Calculated properties

r2SCAN predicts that BaSO3 in Pm (remark: signs depend on the cell's orientation) has a piezoelectric stress coefficient (e31) of 0.01 C/m², a piezoelectric stress coefficient (e32) of 0.02 C/m², a piezoelectric stress coefficient (e33) of -0.04 C/m² and a piezoelectric stress coefficient (e35) of 0.27 C/m². r2SCAN predicts that kesterite-type copper zinc germanium selenide (remark: signs depend on the cell's orientation) has a piezoelectric stress coefficient (e14) of 0.00 C/m², a piezoelectric stress coefficient (e15) of -0.05 C/m², a piezoelectric stress coefficient (e31) of -0.02 C/m² and a piezoelectric stress coefficient (e36) of -0.04 C/m².